{"compound": "YRbPo2", "space_group": "R-3m", "method": "r²SCAN+rVV10", "average electron effective mass [m₀]": 0.50}
{"compound": "RuSrF6", "space_group": "P-1", "method": "r2SCAN", "average electron effective mass [m₀]": 38.00}
{"compound": "AcSbOSe2", "space_group": "P4/nmm", "method": "r²SCAN+rVV10", "average electron effective mass [m₀]": 0.09}
{"compound": "C6H11N2O4P", "space_group": "C222_1", "method": "r²SCAN+rVV10", "average electron effective mass [m₀]": 5.70}